A C(P) center (site 3 of 6) in Ga5BP6 (P3m1) (1 in 18) was studied in LDA, where its computed widest DOS gap near the Fermi level EF equals 0.493 eV and its computed occupied-unoccupied gap equals 0.000 eV. Within PBE, the (010) surface of MnCoP (Pnma) (3.4 Å film) is found to have an E_vac − EF of 4.5 eV.